Simulation summary

Si-N cleavage reaction in the SiN_x wet etch by aqueous H3PO4 (model cluster Si(OH)3-NH2), extra explicit waters: 2, etchant: 1 M, mechanism: associative by ωB97M-V/SMD//B3LYP-D4 (remark: this method missed its lab check; ωB97M-V's Si-N barriers are far below those from measured etch rates) → Gibbs free energy of activation ΔG‡ at 25 °C for the greatest climb from the reactants or any previously reached minimum 29.2 kJ mol⁻¹, log10 of the pseudo-first-order Eyring rate constant per bond in s⁻¹ at 25 °C and 1 mol/L etchant 7.7
HF-induced splitting of Si(OSiH3)F2-OSiH3 (SiO2 model cluster) at its Si–O bond under aqueous conditions, no further explicit waters, etchant at 1 mol/L, associative path by ωB97M-V/SMD//B3LYP-D4 (remark: this method missed its lab check) → Gibbs free energy of activation ΔG‡ at 25 °C for the greatest climb from the reactants or any previously reached minimum 107.8 kJ mol⁻¹, log10 of the pseudo-first-order Eyring rate constant per bond in s⁻¹ at 25 °C and 1 mol/L etchant -6.1, per-bond log_10(k_TST/L mol⁻¹ s⁻¹) at 25 °C in the dilute limit -6.1
Ge-Ge scission by HF2⁻(aq) (Ge model cluster: GeH2(OH)-GeH3), 3 more waters included explicitly, 1 mol dm⁻³ etchant, proceeds directly with no adduct by PBE0-D3(BJ)/SMD//B3LYP-D4 (remark: this method missed its lab check; the vibrations don't confirm a saddle; ωB97M-V's barriers for Ge and SiGe are far above those from measured etch rates) → Gibbs free energy of activation ΔG‡ at 25 °C for the greatest climb from the reactants or any previously reached minimum 129.1 kJ mol⁻¹, log10 of the pseudo-first-order Eyring rate constant per bond in s⁻¹ at 25 °C and 1 mol/L etchant -9.8
aqueous-phase scission of the hafnium–oxygen bond in Hf(OH)3-OHf(OH)3 (a molecular model for HfO2) by the HF2⁻ ion, 3 additional explicit H₂O, etchant at 1 mol L⁻¹, path starting with binding of the new group at the metal center by ωB97M-V/C-PCM//B3LYP-D4 (remark: this method missed its lab check; the metal has fewer neighbors than in many solids, so may react far more easily than its film; the metal may hold too few waters; ωB97M-V's barriers on metals are below measured ones; forms with a further bridge, which can be much lower, were left out) → Gibbs free energy of activation ΔG‡ at 25 °C for the greatest climb from the reactants or any previously reached minimum 54.0 kJ mol⁻¹, log10 of the pseudo-first-order Eyring rate constant per bond in s⁻¹ at 25 °C and 1 mol/L etchant 3.3
HF-induced Si-Si cleavage of the SiGe model cluster SiH2(OH)-Si(SiH3)2GeH3 in water, extra explicit waters: 3, etchant: 1 M, mechanism: associative, path: alternative to the lowest found by r2SCAN-D4/SMD//B3LYP-D4 (remark: this method missed its lab check) → Gibbs free energy of activation ΔG‡ at 25 °C for the greatest climb from the reactants or any previously reached minimum 62.3 kJ mol⁻¹
aqueous Si-Si cleavage reaction between HF and the SiHF2-SiH3 cluster model of silicon, extra explicit waters: 3, etchant: 1 M, mechanism: associative by LC-ωPBE-D3(BJ)/SMD//B3LYP-D4 (remark: this method missed its lab check) → Gibbs free energy of activation ΔG‡ at 25 °C for the greatest climb from the reactants or any previously reached minimum 94.0 kJ mol⁻¹, log10 of the pseudo-first-order Eyring rate constant per bond in s⁻¹ at 25 °C and 1 mol/L etchant -3.7
aqueous cleavage of the Ge-Si bond of GeH-Si at a corner of a ten-atom cage cut from silicon and capped with H, as on a (111) face, with Si elsewhere (a cluster model of SiGe) by HF2⁻, 3 more waters included explicitly, 1 mol dm⁻³ etchant, proceeds directly with no adduct by PBE0-D3(BJ)/SMD//B3LYP-D4 (remark: this method missed its lab check; ωB97M-V's barriers for Ge and SiGe are far above those from measured etch rates) → Gibbs free energy of activation ΔG‡ at 25 °C for the greatest climb from the reactants or any previously reached minimum 178.1 kJ mol⁻¹, log10 of the pseudo-first-order Eyring rate constant per bond in s⁻¹ at 25 °C and 1 mol/L etchant -18.4
reaction of H3O⁺(aq) with the SiO2 model cluster Si(OH)2F-OSiH3 that hydrolyzes the Si–O bond, extra explicit waters: 2, etchant: 1 M, mechanism: associative by r2SCAN-D4/SMD//B3LYP-D4 (remark: this method missed its lab check; probably too high, as the hydronium must stay beside the bond) → Gibbs free energy of activation ΔG‡ at 25 °C for the greatest climb from the reactants or any previously reached minimum 77.5 kJ mol⁻¹, log10 of the pseudo-first-order Eyring rate constant per bond in s⁻¹ at 25 °C and 1 mol/L etchant -0.8
cleavage of the silicon–bromine bond by aqueous F⁻ on a halogen-etched silicon surface modeled as a SiH2(SiH3)–Br cluster, extra explicit waters: 3, etchant: 1 M, mechanism: associative by PBE0-D3(BJ)/SMD//B3LYP-D4 (remark: this method missed its lab check; rough, as its top isn't a saddle) → Gibbs free energy of activation ΔG‡ at 25 °C for the greatest climb from the reactants or any previously reached minimum 34.9 kJ mol⁻¹, log10 of the pseudo-first-order Eyring rate constant per bond in s⁻¹ at 25 °C and 1 mol/L etchant 6.7
aqueous-phase scission of the silicon–oxygen bond in Si(OH)3-OSi(OH)3 (a molecular model for SiO2) by the OH⁻ ion, extra explicit waters: 6, etchant: 1 M, mechanism: associative by PBE0-D3(BJ)/SMD//B3LYP-D4 (remark: this method missed its lab check) → Gibbs free energy of activation ΔG‡ at 25 °C for the greatest climb from the reactants or any previously reached minimum 65.8 kJ mol⁻¹, log10 of the pseudo-first-order Eyring rate constant per bond in s⁻¹ at 25 °C and 1 mol/L etchant 1.3
aqueous-phase scission of the zirconium–oxygen bond in ZrF3-OZr(OH)3 (a molecular model for ZrO2) by the HF2⁻ ion, 3 additional explicit H₂O, etchant at 1 mol L⁻¹, path starting with binding of the new group at the metal center by ωB97M-V/C-PCM//B3LYP-D4 (remark: this method missed its lab check; the metal has fewer neighbors than in many solids, so may react far more easily than its film; the metal may hold too few waters; ωB97M-V's barriers on metals are below measured ones; forms with a further bridge, which can be much lower, were left out) → Gibbs free energy of activation ΔG‡ at 25 °C for the greatest climb from the reactants or any previously reached minimum 50.7 kJ mol⁻¹, log10 of the pseudo-first-order Eyring rate constant per bond in s⁻¹ at 25 °C and 1 mol/L etchant 3.9
the aqueous cleavage of the Ge-N bond of Ge(OH)3-NHGe(OH)3 (a cluster model of the oxidised surface of a nitride of Ge) by HCl, 3 further explicit waters, etchant at 1 mol/L, its parts already together, associative path by LC-ωPBE-D3(BJ)/SMD//B3LYP-D4 (remark: this method missed its lab check) → Gibbs free energy of activation ΔG‡ at 25 °C for the greatest climb from the reactants or any previously reached minimum 30.8 kJ mol⁻¹, log10 of the pseudo-first-order Eyring rate constant per bond in s⁻¹ at 25 °C and 1 mol/L preassociated etchant 7.4
the aqueous cleavage of the In-As bond of InCl2(H2O)-AsH2 (a cluster model of InAs) by HCl, 3 further explicit waters, etchant at 1 mol/L, its parts already together, a path on which the metal first binds the new group by ωB97M-V/C-PCM//B3LYP-D4 (remark: this method missed its lab check; the metal has fewer neighbors than in many solids, so may react far more easily than its film; the metal may hold too few waters; ωB97M-V's barriers on metals are below measured ones) → Gibbs free energy of activation ΔG‡ at 25 °C for the greatest climb from the reactants or any previously reached minimum 56.5 kJ mol⁻¹, log10 of the pseudo-first-order Eyring rate constant per bond in s⁻¹ at 25 °C and 1 mol/L preassociated etchant 2.9
Si–H oxidation in Si(SiH3)(SnH3)(OH)–H (SiGeSn model cluster) by HO2⁻(aq), microsolvated by 3 additional H2O, c(etchant) = 1 mol/L, oxidation in multiple steps by ωB97M-V/SMD//B3LYP-D4 (remark: this method missed its lab check; probably too high, as this functional overestimates saddles with a long O-O bond) → Gibbs free energy of activation ΔG‡ at 25 °C for the greatest climb from the reactants or any previously reached minimum 70.8 kJ mol⁻¹, log10 of the pseudo-first-order Eyring rate constant per bond in s⁻¹ at 25 °C and 1 mol/L etchant 0.4, per-bond log_10(k_TST/L mol⁻¹ s⁻¹) at 25 °C in the dilute limit 1.8
aqueous cleavage of the In-O bond of In(OH)2(H2O)-OGa(OH)2(H2O) (a cluster model of an oxide of In, Ga, Zn or Sn, such as IGZO or ITO) by HCl, microsolvated by 3 additional H2O, c(preassociated etchant) = 1 mol/L, entering ligand first adds to the metal center by LC-ωPBE-D3(BJ)/SMD//B3LYP-D4 (remark: this method missed its lab check; the metal has fewer neighbors than in many solids, so may react far more easily than its film; the metal may hold too few waters; ωB97M-V's barriers on metals are below measured ones; forms with a further bridge, which can be much lower, were left out) → Gibbs free energy of activation ΔG‡ at 25 °C for the greatest climb from the reactants or any previously reached minimum 39.6 kJ mol⁻¹, log10 of the pseudo-first-order Eyring rate constant per bond in s⁻¹ at 25 °C and 1 mol/L preassociated etchant 5.9
aqueous hydrolysis of the Si-N bond of Si(NH2)3-N(SiH3)2 (Si3N4 cluster model) assisted by ethylenediamine (EDA), second alternative to the lowest reaction path found, via an associative mechanism, 3 extra explicit waters, c(etchant) = 1 mol/L by LC-ωPBE-D3(BJ)/SMD//B3LYP-D4 (remark: this method missed its lab check; ωB97M-V's Si-N barriers are far below those from measured etch rates) → Gibbs free energy of activation ΔG‡ at 25 °C for the greatest climb from the reactants or any previously reached minimum 93.2 kJ mol⁻¹
aqueous cleavage of the Ti-N bond of Ti(OH)3-NHTi(OH)3 (a cluster model of the oxidised surface of a nitride of Ti) by two HF, microsolvated by 3 additional H2O, c(preassociated etchant) = 1 mol/L, entering ligand first adds to the metal center by PBE0-D3(BJ)/SMD//B3LYP-D4 (remark: this method missed its lab check; rough, as its top isn't a saddle; the metal has fewer neighbors than in many solids, so may react far more easily than its film; the metal may hold too few waters; ωB97M-V's barriers on metals are below measured ones; forms with a further bridge, which can be much lower, were left out) → Gibbs free energy of activation ΔG‡ at 25 °C for the greatest climb from the reactants or any previously reached minimum 38.4 kJ mol⁻¹, log10 of the pseudo-first-order Eyring rate constant per bond in s⁻¹ at 25 °C and 1 mol/L preassociated etchant 6.1
aqueous cleavage of the Si-O bond of Si(SiH3)3-OH (a cluster model of silicon) by F⁻, extra explicit waters: 3, etchant: 1 M, mechanism: associative by ωB97M-V/C-PCM//B3LYP-D4 (remark: this method missed its lab check) → Gibbs free energy of activation ΔG‡ at 25 °C for the greatest climb from the reactants or any previously reached minimum 76.1 kJ mol⁻¹, log10 of the pseudo-first-order Eyring rate constant per bond in s⁻¹ at 25 °C and 1 mol/L etchant -0.5
acid hydrolysis of the Si–O bond in Si(OH)3-OZr(OH)3 (zirconium silicate cluster model) with H3O⁺ in aqueous solution, extra explicit waters: 3, etchant: 1 M, mechanism: associative by ωB97M-V/SMD//B3LYP-D4 (remark: this method missed its lab check; the metal has fewer neighbors than in many solids, so may react far more easily than its film; the metal may hold too few waters; forms with a further bridge, which can be much lower, were left out) → Gibbs free energy of activation ΔG‡ at 25 °C for the greatest climb from the reactants or any previously reached minimum 75.4 kJ mol⁻¹, log10 of the pseudo-first-order Eyring rate constant per bond in s⁻¹ at 25 °C and 1 mol/L etchant -0.4
aqueous cleavage of the Hf-N bond of Hf(NH2)3-NHHf(NH2)3 (a cluster model of a nitrogen-rich nitride of Hf) by HF2⁻, 1 M etchant, 3 extra explicit solvent waters, competing path to the lowest found, bond from metal to incoming group forms first by r2SCAN-D4/SMD//B3LYP-D4 (remark: this method missed its lab check; the metal has fewer neighbors than in many solids, so may react far more easily than its film; the metal may hold too few waters; ωB97M-V's barriers on metals are below measured ones; forms with a further bridge, which can be much lower, were left out) → Gibbs free energy of activation ΔG‡ at 25 °C for the greatest climb from the reactants or any previously reached minimum 42.2 kJ mol⁻¹
water-induced Si–Si bond scission in the SiH2(OH)-SiH3 cluster model of silicon in aqueous solution, +3 explicit H2O, pure H2O, direct, no adduct by ωB97M-V/C-PCM//B3LYP-D4 (remark: this method missed its lab check) → Gibbs free energy of activation ΔG‡ at 25 °C for the greatest climb from the reactants or any previously reached minimum 110.2 kJ mol⁻¹, log₁₀(k_TST/s⁻¹) per bond (pure H₂O, 25 °C) -6.5
aqueous oxidation of the Si-H bond of Si(OSiH3)2(SiH3)-H (a cluster model of silicon's native oxide) by peracetic acid, microsolvated by 3 additional H2O, c(etchant) = 1 mol/L, oxidation in multiple steps by r2SCAN-D4/SMD//B3LYP-D4 (remark: this method missed its lab check) → Gibbs free energy of activation ΔG‡ at 25 °C for the greatest climb from the reactants or any previously reached minimum 56.0 kJ mol⁻¹, log10 of the pseudo-first-order Eyring rate constant per bond in s⁻¹ at 25 °C and 1 mol/L etchant 3.0
the aqueous cleavage of the Si-O bond of Si(OH)3-OHf(OH)3 (a cluster model of a silicate of Hf) by F⁻, 3 further explicit waters, etchant at 1 mol/L, associative path by LC-ωPBE-D3(BJ)/SMD//B3LYP-D4 (remark: this method missed its lab check; the metal has fewer neighbors than in many solids, so may react far more easily than its film; the metal may hold too few waters; forms with a further bridge, which can be much lower, were left out) → Gibbs free energy of activation ΔG‡ at 25 °C for the greatest climb from the reactants or any previously reached minimum 65.1 kJ mol⁻¹, log10 of the pseudo-first-order Eyring rate constant per bond in s⁻¹ at 25 °C and 1 mol/L etchant 1.4
aqueous cleavage of the Si-O bond of Si(OH)3-OH by acetic acid, extra explicit waters: 3, etchant: 1 M, mechanism: associative, path: alternative to the lowest found by ωB97M-V/C-PCM//B3LYP-D4 (remark: this method missed its lab check) → Gibbs free energy of activation ΔG‡ at 25 °C for the greatest climb from the reactants or any previously reached minimum 78.3 kJ mol⁻¹